Calculated properties

digallium trisulfide (R-3c, #167), lattice fixed to that of In2S3 / DFT-PBEsol / average distance from each atom to its closest neighbor: 2.604 angstrom / mean distance between the gallium site and the 6 closest atoms: 2.609 angstrom
Fe3Co2 (Fmmm, #69), biaxially strained by +2% in the (100) plane, cell otherwise fixed / DFT-PBEsol / average distance from each atom to its closest neighbor: 2.438 angstrom / distance from iron to the closest atom in its first coordination shell: 2.435 angstrom / maximum first-shell Fe–neighbour separation r_max: 2.468 angstrom
Li2VTaO6 (R3, #146), lattice fixed to that of Li2NbTaO6 / DFT-PBE / average distance from each atom to its closest neighbor: 1.886 angstrom / mean distance between the vanadium site and the 6 closest atoms: 1.954 angstrom
MoAl12 (Im-3), -3% uniaxial strain along [111], other dimensions held / DFT-PBEsol / average distance from each atom to its closest neighbor: 2.692 angstrom / distance from aluminum to the closest atom in its first coordination shell: 2.677 angstrom / maximum first-shell Al–neighbour separation r_max: 2.900 angstrom